Calculated properties

crystal & space group & system & functional & remark & surface energy σ [J m-2] \\
\hline
Ni1 Si2 Zr1 (100) & Cmcm & thickness t = 9.2 Å & SG4 & doubtful: it includes the strain energy of another functional's geometry & 2.1 \\
Cd1 Cl6 Sb1 Tl1 (11-20) & P312 & thickness t = 3.4 Å & SCAN & doubtful: it includes the strain energy of another functional's geometry & 0.2 \\